r²SCAN+rVV10 predicts that AgCuAl$_{2}$O$_{4}$ (P$\bar{6}$m2) has a formation energy of -2.27 eV per atom.

DFT-r2SCAN predicts that U$_{3}$Ni$_{3}$Bi$_{4}$ (I$\bar{4}$3d) (remark: the magnetic order is undecided) has a magnetic moment of 0.00 μB per atom.

r²SCAN+U ΔSCF, scaled to measurement gives yavapaiite-type BaGe(PO4)2 (C2/m) an estimated energy of Ce³⁺'s lowest 4f-5d absorption of 4.06 eV.

DFT-r2SCAN predicts that ordered Hf$_{0.75}$Ti$_{0.25}$N (R$\bar{3}$m) has a surface energy of the lowest termination of the easiest face at the N-rich limit of 1.53 J/m².

DFT-r2SCAN predicts that the (01$\bar{1}$) surface plane of Mg$_{4}$Al$_{3}$Ru(HPO$_{4}$)$_{4}$(PO$_{4}$)$_{4}$·8H$_{2}$O (P1) (remark: may be polar) has a surface energy of 0.78 J/m².

DFT-r2SCAN gives LiV$_{2}$N$_{3}$ (Cmcm) a shear modulus of 73 GPa and a Young's modulus of 181 GPa.

DFT-r2SCAN gives PbCuAsO4 (P-1) a formation energy of -1.23 eV per atom.

BEEF-vdW, on RPBE's structures gives the (001) surface plane of Ti$_{3}$Tc$_{2}$Ag (P4/mmm) an adsorption energy of O by BEEF-vdW of -2.53 eV, an adsorption energy of OOH by BEEF-vdW of 3.43 eV and an adsorption energy of O less that of OOH by BEEF-vdW of -5.96 eV.

r²SCAN, against HSE06's band edges predicts that the point defect Vac$_\text{Cd}$ in Mg$_{5}$CdS$_{6}$ (C2/m) has a defect's donor level, below the conduction-band bottom of 2.44 eV and a defect's acceptor level, above the valence-band top of 0.63 eV.

r²SCAN+rVV10 gives the (011) surface of C6O10N10F2 (P21/c) a surface energy of 0.13 J/m².

DFT-HSE06 predicts that Sr6YCr(BO3)6 (R-3) has a formation energy of -2.95 eV per atom.

r²SCAN+rVV10 predicts that Sr$_{4}$Se$_{3}$ (R$\bar{3}$m) has a density of 4.06 g/cm³, an energy above competing phases of 45 meV/atom, a cohesive energy of 4.27 eV/atom and a states at Fermi level of 0.20 per eV per atom.

DFT-r2SCAN gives the point defect Cl$_\text{i}$ in Ti$_{4}$C$_{3}$N (Pm$\bar{3}$m) a change of the cell's net moment with one Cl atom added of 0.00 μB.

r²SCAN+rVV10 gives Sr$_{3}$TiO$_{5}$ (I4/mcm) a density of 4.84 g/cm³, an energy above competing phases of 72 meV/atom and a cohesive energy of 6.04 eV/atom.

DFT-r2SCAN predicts that MgAl$_{10}$O$_{16}$ (Cm) has a density of 3.66 g/cm³, an energy above competing phases of 56 meV/atom and a cohesive energy of 6.32 eV/atom.

DFT-r2SCAN predicts that the (11-22) surface of BiTiRuO6 (P312) has a surface energy of 0.73 J/m².